DFT results

- non-crystalline Ga2O3, O atom (bonded to 3 Ga; 3.81 Å from the defect) at interstitial H (charge -1; as H on metal; nearest metals Ga at 1.5 Å, Ga at 2.5 Å, Ga at 2.8 Å, Ga at 3.0 Å and Ga at 3.2 Å): LAK on r2SCAN geometries (remark: such values missed their lab check; a learned potential made the glass; usually not the lowest form at this charge; includes a lasting rearrangement of the glass) ¹⁷O C_Q 4.26 MHz
- non-crystalline InGaZnO4, O atom (bonded to 2 Ga and 2 Zn; 3.76 Å from the defect) at an O vacancy with one H 2.4 Å away (charge -1; as H on metal; the missing O was bonded to 3 In and 1 Ga; the metals nearest to the vacant site are Ga at 1.4 Å, In at 1.9 Å, In at 2.1 Å, In at 2.5 Å and Ga at 3.4 Å): HSE06 on r2SCAN geometries (remark: such values missed their lab check; a learned potential made the glass; it may ionize in a larger cell; metals trap two of the electrons, and in HSE06 such forms are almost never as stable as charge +1; the sign means little, as η is near 1) ¹⁷O C_Q -3.03 MHz
- a-GaZnO (Ga:Zn = 1:2), O atom (bonded to 1 Ga and 3 Zn; 2.51 Å from the defect) at an O vacancy (charge 0; the missing O was bonded to 1 Ga and 3 Zn; nearest metals Zn at 1.4 Å, Ga at 1.7 Å, Zn at 1.9 Å, Zn at 2.4 Å and Zn at 3.4 Å): LAK on r2SCAN geometries (remark: such values missed their lab check; a learned potential made the glass; the sign means little, as η is near 1) ¹⁷O C_Q -2.03 MHz
- a-GaZnO (Ga:Zn = 1:5), O atom (bonded to 3 Zn; 3.37 Å from the defect) at interstitial H (charge +1; as a hydroxyl; nearest metals Zn at 2.3 Å, Zn at 2.3 Å, Zn at 2.5 Å, Zn at 2.6 Å and Zn at 2.6 Å): LAK on r2SCAN geometries (remark: such values missed their lab check; a learned potential made the glass) ¹⁷O C_Q 4.02 MHz
- a-InZnO (In:Zn = 1:3), O atom (bonded to 4 Zn; 2.96 Å from the defect) at an O vacancy with one H 3.4 Å away (charge -1; as H on metal; the missing O was bonded to 4 Zn; the metals nearest to the vacant site are In at 1.8 Å, Zn at 1.9 Å, Zn at 1.9 Å, Zn at 2.7 Å and Zn at 3.1 Å): HSE06 on r2SCAN geometries (remark: such values missed their lab check; a learned potential made the glass; it may ionize in a larger cell; metals trap two of the electrons, and in HSE06 such forms are almost never as stable as charge +1) ¹⁷O C_Q 1.87 MHz
- amorphous In-Zn oxide (In:Zn = 1:1), O atom (bonded to 4 In at 2.12 to 2.45 Å), defect-free, quenched sample 5: HSE06 on r2SCAN geometries (remark: such values missed their lab check; a learned potential made the glass) ¹⁷O C_Q -1.68 MHz
- amorphous indium gallium zinc oxide with an atomic ratio of In:Ga:Zn = 2:1:3, O atom (bonded to 1 In and 3 Zn; 3.65 Å from the defect) at interstitial H (charge -1; as H on metal; nearest metals Zn at 1.7 Å, In at 1.8 Å, Zn at 2.7 Å, Zn at 2.8 Å and Zn at 3.0 Å): HSE06 on r2SCAN geometries (remark: such values missed their lab check; a learned potential made the glass; usually not the lowest form at this charge; includes a lasting rearrangement of the glass) ¹⁷O C_Q 1.69 MHz
- amorphous In-Ga oxide (In:Ga = 2:1), O atom (bonded to 3 In and 1 Ga; 2.59 Å from the defect) at an O vacancy (charge 0; the missing O was bonded to 4 In; nearest metals In at 1.6 Å, In at 2.2 Å, In at 2.2 Å, In at 2.6 Å and In at 3.6 Å): LAK on r2SCAN geometries (remark: such values missed their lab check; a learned potential made the glass) ¹⁷O C_Q 2.79 MHz
- a-InGaO (In:Ga = 1:1), O atom (bonded to 1 In and 2 Ga; 3.86 Å from the defect) at an O vacancy with one H 3.2 Å away (charge -1; as H on metal; the missing O was bonded to 1 In and 2 Ga; the metals nearest to the vacant site are In at 1.7 Å, Ga at 1.7 Å, Ga at 2.2 Å, Ga at 2.6 Å and Ga at 3.5 Å): r²SCAN (remark: such values missed their lab check; a learned potential made the glass; metals trap two of the electrons, and in HSE06 such forms are almost never as stable as charge +1; includes a lasting rearrangement of the glass) ¹⁷O C_Q 3.14 MHz, η (EFG) 0.56
- a-GaZnO (Ga:Zn = 1:1), O atom (bonded to 1 Ga and 2 Zn; 3.60 Å from the defect) at an O vacancy holding two H (charge +2; as one H on metal and a hydroxyl; the missing O was bonded to 2 Ga and 1 Zn; nearest metals Zn at 1.7 Å, Ga at 1.8 Å, Ga at 3.0 Å, Ga at 3.1 Å and Ga at 3.6 Å): HSE06 on r2SCAN geometries (remark: such values missed their lab check; a learned potential made the glass; includes a lasting rearrangement of the glass) ¹⁷O C_Q 4.80 MHz
- amorphous Ga-Zn oxide (Ga:Zn = 2:1), O atom (bonded to 3 Ga; 1.93 Å from the defect) at interstitial H (charge +1; as a hydroxyl; nearest metals Zn at 2.3 Å, Ga at 2.4 Å, Ga at 2.9 Å, Zn at 3.0 Å and Ga at 3.1 Å): LAK on r2SCAN geometries (remark: such values missed their lab check; a learned potential made the glass; includes a lasting rearrangement of the glass) ¹⁷O C_Q 3.95 MHz
- amorphous indium gallium zinc oxide with an atomic ratio of In:Ga:Zn = 4:2:3, O atom (bonded to 3 In and 1 Zn; 3.71 Å from the defect) at an O vacancy with one H 2.2 Å away (charge -1; as H on metal; the missing O was bonded to 1 In, 1 Ga and 2 Zn; the metals nearest to the vacant site are Zn at 1.4 Å, Ga at 1.5 Å, Zn at 2.0 Å, In at 2.4 Å and Zn at 3.4 Å): LAK on r2SCAN geometries (remark: such values missed their lab check; a learned potential made the glass; it may ionize in a larger cell; metals trap two of the electrons, and in HSE06 such forms are almost never as stable as charge +1; the sign means little, as η is near 1) ¹⁷O C_Q -1.01 MHz
- amorphous In-Ga-Zn oxide (In:Ga:Zn = 2:1:1), O atom (bonded to 3 In and 1 Ga; 3.07 Å from the defect) at an O vacancy holding one H (charge +1; as H on metal; the missing O was bonded to 3 In; nearest metals In at 1.9 Å, In at 2.1 Å, In at 2.3 Å, In at 3.1 Å and Ga at 3.3 Å): HSE06 on r2SCAN geometries (remark: such values missed their lab check; a learned potential made the glass) ¹⁷O C_Q 1.64 MHz
- amorphous indium gallium zinc oxide with an atomic ratio of In:Ga:Zn = 5:1:6, O atom (of a hydroxyl; neighbours Ga at 1.96 Å (which has 5 O), In at 2.18 Å (6 O), Zn at 2.33 Å (5 O); H at 0.974 Å; 0.97 Å from the defect) at interstitial H (charge -1; as a hydroxyl; nearest metals Zn at 2.4 Å, Zn at 2.4 Å, Zn at 2.4 Å, Ga at 2.6 Å and In at 2.7 Å): LAK on r2SCAN geometries (remark: such values missed their lab check; a learned potential made the glass; it may ionize in a larger cell; metals trap two of the electrons, and in HSE06 such forms are almost never as stable as charge +1; includes a lasting rearrangement of the glass) ¹⁷O C_Q -6.61 MHz, η (EFG) 0.56
- amorphous indium gallium zinc oxide with an atomic ratio of In:Ga:Zn = 1:3:6, O atom (bonded to 2 Ga and 1 Zn; 3.09 Å from the defect) at an O vacancy holding one H (charge -1; as H on metal; the missing O was bonded to 2 Ga and 1 Zn; nearest metals Ga at 1.7 Å, Zn at 1.9 Å, Ga at 2.5 Å, Zn at 3.2 Å and Ga at 3.3 Å): r²SCAN (remark: such values missed their lab check; a learned potential made the glass; it may ionize in a larger cell; metals trap two of the electrons, and in HSE06 such forms are almost never as stable as charge +1) ¹⁷O C_Q -4.57 MHz, η (EFG) 0.74
- amorphous In2O3, O atom (bonded to 4 In; 2.36 Å from the defect) at an O vacancy (charge 0; the missing O was bonded to 4 In; nearest metals In at 1.7 Å, In at 2.0 Å, In at 2.3 Å, In at 2.7 Å and In at 3.4 Å): LAK on r2SCAN geometries (remark: such values missed their lab check; a learned potential made the glass) ¹⁷O C_Q 1.34 MHz
- amorphous In-Ga-Zn oxide (In:Ga:Zn = 1:1:2), O atom (bonded to 1 In, 1 Ga and 1 Zn; 3.01 Å from the defect) at an O vacancy holding one H (charge -1; as H on metal; the missing O was bonded to 1 In, 1 Ga and 1 Zn; nearest metals Ga at 1.7 Å, In at 2.2 Å, Zn at 2.4 Å, Zn at 3.1 Å and Zn at 3.2 Å): HSE06 on r2SCAN geometries (remark: such values missed their lab check; a learned potential made the glass; it may ionize in a larger cell; metals trap two of the electrons, and in HSE06 such forms are almost never as stable as charge +1) ¹⁷O C_Q 5.54 MHz
- amorphous In-Ga oxide (In:Ga = 1:2), O atom (bonded to 2 In and 2 Ga at 1.86 to 2.36 Å), defect-free, quenched sample 8: HSE06 on r2SCAN geometries (remark: such values missed their lab check; a learned potential made the glass) ¹⁷O C_Q -2.73 MHz
- a-InGaO (In:Ga = 1:5), O atom (bonded to 3 Ga at 1.84 to 1.97 Å), pristine structure from quench run 3: r²SCAN (remark: such values missed their lab check; a learned potential made the glass) ¹⁷O C_Q 5.26 MHz, η (EFG) 0.64
- amorphous indium gallium zinc oxide with an atomic ratio of In:Ga:Zn = 2:3:1, O atom (bonded to 1 In, 1 Ga and 1 Zn; 2.78 Å from the defect) at an O vacancy with one H 2.0 Å away (charge -1; as H on metal; the missing O was bonded to 1 In and 2 Ga; the metals nearest to the vacant site are In at 1.5 Å, Ga at 2.0 Å, Ga at 2.6 Å, Zn at 3.3 Å and Ga at 3.4 Å): LAK on r2SCAN geometries (remark: such values missed their lab check; a learned potential made the glass; it may ionize in a larger cell; metals trap two of the electrons, and in HSE06 such forms are almost never as stable as charge +1) ¹⁷O C_Q 5.43 MHz
- amorphous In-Ga-Zn oxide (In:Ga:Zn = 4:1:1), O atom (bonded to 2 In and 1 Ga; 3.09 Å from the defect) at interstitial H (charge +1; as a hydroxyl; nearest metals Ga at 2.7 Å, In at 2.7 Å, In at 2.8 Å, In at 2.9 Å and In at 3.0 Å): r²SCAN (remark: such values missed their lab check; a learned potential made the glass; includes a lasting rearrangement of the glass) ¹⁷O C_Q 5.80 MHz, η (EFG) 0.36
- a-GaZnO (Ga:Zn = 5:1), O atom (bonded to 3 Ga at 1.81 to 1.88 Å) (the higher in coupling of 2 such), pristine structure from quench run 5: r²SCAN (remark: such values missed their lab check; a learned potential made the glass) ¹⁷O C_Q 5.05 MHz, η (EFG) 0.45
- a-InZnO (In:Zn = 5:1), O atom (bonded to 3 In; 2.82 Å from the defect) at two interstitial H from a split H2 (charge 0; as one H on metal and a hydroxyl; the metals nearest to either H are In at 1.8 Å, Zn at 2.3 Å, In at 2.6 Å, In at 2.8 Å and In at 3.2 Å): LAK on r2SCAN geometries (remark: such values missed their lab check; a learned potential made the glass) ¹⁷O C_Q 4.38 MHz
- amorphous indium gallium zinc oxide with an atomic ratio of In:Ga:Zn = 10:1:1, O atom (bonded to 4 In; 2.96 Å from the defect) at interstitial H (charge +1; as a hydroxyl; nearest metals Zn at 2.5 Å, In at 2.8 Å, In at 2.9 Å, In at 2.9 Å and In at 3.0 Å): r²SCAN (remark: such values missed their lab check; a learned potential made the glass) ¹⁷O C_Q -2.50 MHz, η (EFG) 0.75
- a-InZnO (In:Zn = 1:2), O atom (bonded to 4 In; 3.83 Å from the defect) at an O vacancy with one H 2.9 Å away (charge -1; as H on metal; the missing O was bonded to 1 In and 3 Zn; the metals nearest to the vacant site are Zn at 1.5 Å, Zn at 1.6 Å, Zn at 1.9 Å, In at 2.7 Å and In at 2.9 Å): r²SCAN (remark: such values missed their lab check; a learned potential made the glass; metals trap two of the electrons, and in HSE06 such forms are almost never as stable as charge +1) ¹⁷O C_Q -0.79 MHz, η (EFG) 0.41
- amorphous indium gallium zinc oxide with an atomic ratio of In:Ga:Zn = 3:2:1, O atom (bonded to 2 In, 1 Ga and 1 Zn; 2.77 Å from the defect) at an O vacancy with one H 2.0 Å away (charge -1; as H on metal; the missing O was bonded to 3 In and 1 Ga; the metals nearest to the vacant site are Ga at 1.8 Å, In at 1.8 Å, In at 2.2 Å, In at 2.4 Å and Ga at 3.8 Å): LAK on r2SCAN geometries (remark: such values missed their lab check; a learned potential made the glass; it may ionize in a larger cell; metals trap two of the electrons, and in HSE06 such forms are almost never as stable as charge +1) ¹⁷O C_Q -2.38 MHz
- a-InZnO (In:Zn = 1:5), O atom (bonded to 4 Zn; 3.41 Å from the defect) at an O vacancy (charge +2; the missing O was bonded to 1 In and 3 Zn; nearest metals Zn at 2.0 Å, Zn at 2.2 Å, Zn at 2.5 Å, In at 2.6 Å and In at 3.3 Å): r²SCAN (remark: such values missed their lab check; a learned potential made the glass) ¹⁷O C_Q 2.08 MHz, η (EFG) 0.36
- amorphous indium gallium zinc oxide with an atomic ratio of In:Ga:Zn = 2:1:2, O atom (bonded to 2 In and 1 Zn; 3.69 Å from the defect) at an O vacancy (charge +2; the missing O was bonded to 3 In and 1 Zn; nearest metals Zn at 2.0 Å, In at 2.2 Å, In at 2.6 Å, Zn at 2.8 Å and In at 3.2 Å): HSE06 on r2SCAN geometries (remark: such values missed their lab check; a learned potential made the glass; the sign means little, as η is near 1) ¹⁷O C_Q -4.10 MHz
- a-InGaO (In:Ga = 3:1), O atom (bonded to 2 In and 1 Ga at 2.04 to 2.22 Å), pristine structure from quench run 8: HSE06 on r2SCAN geometries (remark: such values missed their lab check; a learned potential made the glass) ¹⁷O C_Q 5.26 MHz
- amorphous indium gallium zinc oxide with an atomic ratio of In:Ga:Zn = 1:2:1, O atom (bonded to 2 In and 1 Ga; 2.57 Å from the defect) at an O vacancy holding one H (charge -1; as H on metal; the missing O was bonded to 2 In and 1 Ga; nearest metals Zn at 1.6 Å, Ga at 1.7 Å, In at 2.3 Å, In at 2.5 Å and In at 3.7 Å): HSE06 on r2SCAN geometries (remark: such values missed their lab check; a learned potential made the glass; metals trap two of the electrons, and in HSE06 such forms are almost never as stable as charge +1) ¹⁷O C_Q -3.83 MHz
- amorphous indium gallium zinc oxide with an atomic ratio of In:Ga:Zn = 3:1:1, O atom (bonded to 3 In and 1 Zn at 1.96 to 2.18 Å), pristine structure from quench run 7: r²SCAN (remark: such values missed their lab check; a learned potential made the glass) ¹⁷O C_Q 1.44 MHz, η (EFG) 0.88
- amorphous In-Zn oxide (In:Zn = 2:1), O atom (bonded to 3 In; 2.56 Å from the defect) at an O vacancy with one H 3.1 Å away (charge -1; as H on metal; the missing O was bonded to 3 In; the metals nearest to the vacant site are In at 1.5 Å, In at 2.1 Å, In at 2.4 Å, Zn at 2.4 Å and In at 3.6 Å): HSE06 on r2SCAN geometries (remark: such values missed their lab check; a learned potential made the glass; it may ionize in a larger cell; metals trap two of the electrons, and in HSE06 such forms are almost never as stable as charge +1; includes a lasting rearrangement of the glass) ¹⁷O C_Q 5.86 MHz